First-principles data

A C interstitial defect in monoclinic hafnium oxide (P2₁/c, no. 14) (net spin 0 μB at charge +2 and 1 μB at charge +1) was studied in DFT-HSE06 (remark: such values missed their lab check), where its Franck–Condon shift dFC in charge state +2, from the geometry of charge state +1 equals 1.67 eV, its Huang–Rhys factor for lattice relaxation after the charge-state change +1 → +2, evaluated in charge state +2 equals 39, its effective vibrational energy ħΩ of the charge +2 state along the +2/+1 configuration coordinate equals 39 meV, its Franck–Condon shift dFC in charge state +1, from the geometry of charge state +2 equals 1.37 eV, its Huang–Rhys factor for lattice relaxation after the charge-state change +2 → +1, evaluated in charge state +1 equals 31 and its effective vibrational energy ħΩ of the charge +1 state along the +2/+1 configuration coordinate equals 39 meV.